Computed values

Zn18TaW17N36 (P-6m2) was studied in r2SCAN, where its formation enthalpy equals -0.43 eV/atom.